Calculated properties

r²SCAN+rVV10 run on Pd adsorbed on free-standing single-layer 2H-MoS₂ (remark: not checked against measurements) finished: E_form (neutral, fcc Pd reference) = 1.77 eV
rev-vdW-DF2 run on substitutional NO on the Se site in a freestanding 2H-MoSe₂ monolayer (remark: the same atoms are lower as another defect; not checked against measurements) finished: formation energy when neutral (from N2 gas, O2 gas and solid Se) = 0.79 eV
r²SCAN+rVV10 run on H_ad–Hf_W complex, free-standing 2H-phase WSe₂ single layer (remark: the same atoms are lower as another defect; a lower bound, as the guest's own compounds aren't counted; not checked against measurements) finished: neutral formation energy E_form (W-rich, hcp Hf reference for Hf, gas-phase H₂ reference for H) = -0.50 eV, neutral formation energy E_form (Se-rich, hcp Hf reference for Hf, gas-phase H₂ reference for H) = -2.12 eV
r²SCAN+rVV10 run on Cl on Se's site in free-standing monolayer InSe (remark: depends on the cell's size; a lower bound, as the guest's own compounds aren't counted; not checked against measurements) finished: ΔEf, neutral charge state, In-rich, Cl supplied by Cl₂ gas = -0.67 eV, ΔEf, neutral charge state, Se-rich, Cl supplied by Cl₂ gas = 0.53 eV
r²SCAN+rVV10 run on Cl on S's site beside Cl on S's site in the same plane in free-standing monolayer 2H-WS2 (remark: not checked against measurements) finished: neutral formation energy with elemental references Cl₂ gas and α-sulfur = 2.66 eV
r²SCAN+rVV10 run on Au substitutional at the Te site of freestanding single-layer 2H-MoTe₂ (remark: a lower bound, as the guest's own compounds aren't counted; not checked against measurements) finished: formation energy of the neutral defect, Mo-rich, relative to face-centred cubic Au = 2.16 eV, formation energy of the neutral defect, Te-rich, relative to face-centred cubic Au = 2.49 eV
r²SCAN+rVV10 run on an adatom of Ag on free-standing monolayer h-BN (remark: not checked against measurements) finished: E_form (neutral, fcc Ag reference) = 2.87 eV
rev-vdW-DF2 run on As-for-S substitution in a freestanding 1T-phase HfS₂ monolayer (remark: not checked against measurements) finished: neutral defect formation energy (solid arsenic and α-sulfur references) = 3.00 eV